HfZrO4 (Pc), Mn on Hf's site, polar orthorhombic phase, Hf and Zr in alternate (001) planes, charge -1, spin 2, about C1 symmetry, nucleus: O with 1 Mn at 1.97 Å, 1 Hf at 2.07 Å and 1 Zr at 2.20 Å, 1.97 Å from the atom with the most spin
functional: r2SCAN on HSE06 geometries
remark: the sign means little, as η is near 1
quadrupole coupling eQVzz/h of ¹⁷O: -3.27 MHz

ZrB2 (P6/mmm, hexagonal), migration of the cadmium interstitial
functional: optB86b-vdW on r2SCAN geometries
remark: not checked against measurements; may not be converged with the cell's size; a lower path may be missing
solution energy at the highest saddle (against bulk Cd): 15.37 eV

α-cristobalite SiO2(101) with 4.9 single silanols per nm², reaction O-Si(OEt)3* + H2O2 → O-Si(OEt)2(OOH)* + EtOH (co-reactant's ligand exchange; following O-H* + Si(OEt)4 → O-Si(OEt)3* + EtOH; the grafted Si is bonded to one O of the surface), 1.63 nm² cell
functional: transition-state theory on HSE06-D3(BJ)//r2SCAN+rVV10 with a CCSD(T) cluster correction
remark: r2SCAN+rVV10 missed its lab check on barriers; a lower path may exist; this method's largest rise lies between other states
log10 of the rate constant of crossing the barrier in s⁻¹ (from the adsorbed state, 300 °C): 1.5
log10 of the rate constant of crossing the barrier in s⁻¹ (from the adsorbed state, 400 °C): 3.1

o-HfO2 (Pca2_1, orthorhombic), pair made of a vacancy on the oxygen sublattice and a silicon-on-hafnium substitution (VO–SiHf), charge +1, spin 1/2, on the O site with 4 Hf at a mean 2.18 Å, about C1 symmetry, nucleus: Si with 5 O at 1.74 to 1.86 Å, part of the defect, 3.77 Å from the atom with the most spin
functional: DD-PBE0 on HSE06 geometries
remark: the electron may be partly the host's own
net spin on the atom (in its Voronoi cell): 0.001 electrons

amorphous In-Zn oxide (In:Zn = 2:1), In atom (neighbours O at 2.11, 2.16, 2.17, 2.19, 2.22 and 2.25 Å; nearest metal In at 3.17 Å), defect-free, quenched sample 7
functional: HSE06 ΔSCF on r2SCAN geometries
remark: not checked against measurements; a learned potential made the glass
core-level In 3d binding-energy shift (relative to its element's mean in the defect-free film): -0.32 eV

NbB2 (P6/mmm, hexagonal), migration of the titanium interstitial
functional: DFT-r2SCAN
remark: not checked against measurements; the ideal crystal is unstable in this method
migration barrier (within the (001) plane): 1.15 eV
migration barrier (in all three dimensions): 1.47 eV
solution energy at the highest saddle (against bulk Ti): 10.46 eV
energy of the true interstitial above the lowest form, where it takes a host atom's site: 0.57 eV
migration barrier as a true interstitial, never resting on a host atom's site: 0.62 eV

In2O3 (Ia-3) with Nb on 1.56% of the In sites (4.8×10²⁰ cm⁻³), periodic array of neutral dopants, site beside 6 O, at the undoped r2SCAN lattice, site symmetry 2, no spin-orbit coupling
functional: LAK on r2SCAN geometries
remark: the same calculation in HSE06 missed its lab check
calculated change in the band gap on doping (between the host-like band edges): 0.036 eV

ZnInGaO4 (R3m, rhombohedral), cobalt-on-zinc substitution (CoZn)
functional: DFT-HSE06
remark: less sure for a partly filled d or f shell; a charge may not be stable; the host's gap may be too narrow; this method missed its lab check
transition level above valence band (+2/+1): 0.16 eV

AlN, pair made of an yttrium-on-aluminum substitution and a silicon-on-aluminum substitution (YAl–SiAl), lowest-energy configuration for each charge state
functional: DD-r2SCAN
remark: not checked against measurements
transition level above valence band (0/-1): 6.07 eV
pressure coefficient of the transition level's height above the valence band (0/-1): 21 meV/GPa
pressure coefficient of the transition level's depth below the conduction band (0/-1): 23 meV/GPa

BCl3 at the mono-F-terminated Si(111) surface, one F per topmost Si, coverage 0.87 × 10¹⁴ cm⁻², molecular state
functional: RPBE-D3//r2SCAN+rVV10
remark: not checked against measurements; an idealized termination; at best metastable, as a reacted form is lower in r2SCAN+rVV10
adsorption energy (negative if bound): -0.21 eV

InAl7N8 (Cm, monoclinic), interstitial manganese (Mn_{i}), atomically ordered alloy
functional: DFT-HSE06
remark: a lower state may be missing; this method missed its lab check on levels
zero phonon line (electron capture at charge +3): 4.22 eV
relaxation energy (electron capture at charge +3): 0.94 eV
mean phonon energy (electron capture at charge +3): 76 meV
lower bound on the Huang Rhys factor (electron capture at charge +3): 12.4
classical barrier to nonradiative capture (electron capture at charge +3): 2.89 eV
emission peak if radiative (electron capture at charge +3): 3.29 eV

polar Pca2₁ phase of Hf0.5Zr0.5O2 with 3.12 cat.% Ge and 3.12 cat.% Ce, no applied stress, one quasirandom Hf15Zr15GeCeO64 supercell, single-domain homogeneous reversal, Pbcm-mediated, O crossing from one side of the cation planes to the other
functional: r2SCAN+rVV10
mean travel of the anions relative to the cations: 0.740 Å
effective charge of an anion over its travel: -2.04 e

reaction Hf(MeCp)(NH3)* → Hf(MeCp)(NH2)* + H* on Hf/N-terminated HfN(100)
functional: harmonic transition-state theory on optB88-vdW//rev-vdW-DF2
remark: the same calculation in rev-vdW-DF2 missed its lab check on barriers; the barrier may be too low, as DFT didn't follow the whole path
log10 of the forward rate constant in s⁻¹ (200 °C): 10.8
log10 of the forward rate constant in s⁻¹ (300 °C): 11.0
log10 of the forward rate constant in s⁻¹ (400 °C): 11.2
log10 of the backward rate constant in s⁻¹ (300 °C, per site at unit coverages): -7.6

hexafluoroacetylacetone (enol) adsorbed on a free monolayer of WS2, coverage 0.72 × 10¹⁴ cm⁻², molecular state
functional: r2SCAN+rVV10
shortest nonbonded distance from adsorbate C to surface S: 3.36 Å
largest change in C-F bond length on adsorption: 0.020 Å

bare GaN (10-10) substrate, surface Ga atom (bonded to 3 N, and to O of the adsorbate; level with the adsorbate-free surface's top heavy atom) beside intact adsorbed N2O, adsorbed at an areal density of 1.01/nm²
functional: r2SCAN ΔSCF on r2SCAN+rVV10 geometries
remark: its lab check passed, but had no case like this
core-level Ga 2p3/2 binding-energy shift (relative to the substrate's own line): 0.42 eV
initial-state part of the Ga 2p3/2 shift (relative to the substrate's own line): 0.16 eV
final-state (screening) part of the Ga 2p3/2 shift (relative to the substrate's own line): 0.26 eV

SrO (Fm-3m, cubic), cleavage fracture on (111) planes, fracture surfaces ending in Sr and O layers respectively, originally 1.49 Å apart
functional: DFT-r2SCAN
rigid separation energy (at a rigid opening of 1.05 Å): 3.110 J/m²
rigid separation energy (at a rigid opening of 1.4 Å): 4.509 J/m²
rigid separation energy (at a rigid opening of 1.9 Å): 5.900 J/m²
rigid separation energy (at a rigid opening of 2.6 Å): 6.837 J/m²
rigid separation energy (at a rigid opening of 3.6 Å): 7.400 J/m²